DFT (PBEsol) predicts that the Pd2Os2TiHf2 (001) surface (space group I4/mmm) has a work function Φ of 4.91 eV.
DFT (r2SCAN) predicts that the (10-14) surface of Mg2Ni3Cu (space group R-3m) (no spin) has a surface formation energy of 1.78 J/m^2.
DFT (r2SCAN) gives Ti5Ge2Ta2N10 (space group P-3m1) a formation enthalpy of -1.35 eV atom⁻¹.
DFT (r2SCAN) predicts that the TiAlO3 (0001) surface (space group R32) has a surface formation energy of 1.40 J/m^2.
r2SCAN+rVV10 gives ScSbO3 (space group R-3) a V/N of 16.1 Å³ per atom.
DFT (r2SCAN) predicts that AlSi23C23N (space group P3m1) has a total magnetic moment per atom of 0.00 μ_B/atom.
hybrid DFT (HSE06) gives UGdLaO6 (space group P-3m1) a calculated direct gap E_g^dir of 3.22 eV.
hybrid DFT (HSE06) gives Cd3TeSe2 (space group Fdd2) a valence-band N_v*K* at the HSE06 level of 1.2, a hole mass m_h along the lowest-mass direction with the HSE06 hybrid functional of 0.59 m_0, a HSE06-calculated hole mass m_h along the highest-mass direction of 0.79 m_0, a smallest HSE06 direct gap between the top two valence bands near the band edge of 0.03 eV, an assured hole complexity factor calculated with the HSE06 hybrid functional of 1.2 and an assured HSE06 hole DOS effective mass of 0.73 m_0.
DFT (r2SCAN) gives Cu3Ge (space group P63/mmc) a volumetric mass density of 8.83 g cm⁻³, an E_compound − E_competing phases of 19 meV/atom, a cohesive energy of 3.87 eV atom⁻¹ and a total density of states (TDOS) at E_F of 0.25 per eV per atom.
hybrid DFT (HSE06) predicts that Ge3Ir2Te3 (space group R-3) has a calculated direct gap E_g^dir of 1.24 eV.
r2SCAN+rVV10 gives thorium diselenide (space group P-3m1) (element: Se) a surface selenium vacancy formation energy of 4.84 eV.
DFT (r2SCAN) gives the AlRu2Sc (311) surface (space group Fm-3m) a surface formation energy of 2.08 J/m^2.
r2SCAN+D4 gives molybdenum ditelluride (space group R32) (species: O2) an energy liberated on incorporation of O2 of 5.52 eV per molecule and a gravimetric O2 uptake in the first step of 9.1 %.
DFT (r2SCAN) gives anatase-type zirconium dioxide (space group I41/amd) an optical dielectric constant calculated with r2SCAN of 4.12. As measured, ZrO2 (tetragonal, P42/nmc) has an electronic permittivity of 4.9 (orientation average).
r2SCAN+rVV10, harmonic predicts that Nb2PSe2 (space group P63/mmc) has a r2SCAN wavenumber of the lowest Γ-point optical phonon (negative when imaginary) of 21 cm⁻¹, a highest optical phonon frequency at the Gamma point calculated with r2SCAN without LO/TO splitting of 354 cm⁻¹, a r2SCAN minimum phonon frequency ω_min over cell-doubling modes (< 0 if imaginary) of 15 cm⁻¹, a wavenumber of the largest imaginary mode at the r²SCAN level (written as negative, 0 if absent) of 0 cm⁻¹, a r²SCAN maximum phonon frequency ω_max of 355 cm⁻¹ and a mean vibrational frequency from the r²SCAN functional of 208 cm⁻¹.
hybrid DFT (HSE06) predicts that AgAu3Sc4O8 (space group R-3m) has a calculated band-gap energy of 3.12 eV.
DFT (r2SCAN) gives the Sc2GeSe (001) surface (space group I41/amd) a surface formation energy of 0.75 J/m^2.
DFT (r2SCAN) predicts that Nb2HfBa2Cs2O10 (space group Fmm2) has a shear elastic modulus of 41 GPa and a Young's modulus E of 102 GPa.
DFT (r2SCAN) gives the Sc4GeS2 (023) surface (space group Cmcm) a work function Φ of 3.13 eV.
DFT (r2SCAN) predicts that the Zr4BN2 (130) surface (space group Cmcm) has a surface formation energy of 1.89 J/m^2.
r2SCAN+U with independent particles and HSE06's gap, at 589 nm predicts that MnHfO3 (space group R3c) (gap: HSE06, wavelength: 589, thickness: 500) has a real part of the refractive index at 589 nm (provided the direct gap exceeds the photon energy) of 2.07 and a birefringence Δn at 589 nm for a photon energy below the direct gap of 0.039.
DFT (r2SCAN) gives RuTi16Mg15O48 (space group P1) a V/N of 10.2 Å³ per atom.
DFT (r2SCAN) gives neutral V(N) in Th2CuN3 (space group Immm) (N-rich limit) an E_form of 1.28 eV.
r2SCAN+rVV10 gives AgS3 (space group C2) an incompressibility of 31 GPa.
hybrid DFT (HSE06) predicts that NdNaS2 (space group R-3m) (remark: 4f levels left out) has a calculated band-gap energy of 3.06 eV.
DFT (r2SCAN) gives AuPd24Er4Na3O32 (space group Im-3) (remark: 4f moments left out) a total magnetic moment per atom of 0.00 μ_B/atom.
r2SCAN+rVV10 gives GaMg2SbO6 (space group R3) a formation enthalpy of -2.38 eV atom⁻¹.
r2SCAN+rVV10 gives chalcopyrite silver gallium telluride an E_surf of the energetically most favourable (001) termination of 0.46 J/m^2.
DFT (r2SCAN) predicts that the (211) surface of Nb9O21(PO4) (space group I-4) (remark: may be polar) has a surface formation energy of 1.08 J/m^2.
DFT (r2SCAN) gives Cs6Rb3Al3H4F14 (space group Immm) a total magnetic moment per atom of 0.00 μ_B/atom.
hybrid DFT (HSE06) predicts that strontium tungstate (space group I41/amd) has a calculated direct gap E_g^dir of 6.15 eV.
DFT (r2SCAN) predicts that PdGeAs (space group P213) has a formation enthalpy of -0.18 eV atom⁻¹.